amorphous InGaZnO4 (a-InGaZnO4), O atom (bonded to 2 In and 2 Ga; 3.99 Å from the defect) at an O vacancy holding two H (charge +2; as one H on metal and a hydroxyl; the missing O was bonded to 2 In and 1 Zn; nearest metals In at 2.0 Å, In at 2.3 Å, Zn at 2.7 Å, Ga at 3.4 Å and Ga at 3.6 Å); HSE06 on r2SCAN geometries (remark: such values missed their lab check; a learned potential made the glass; the structure isn't a minimum in HSE06); ¹⁷O C_Q -1.77 MHz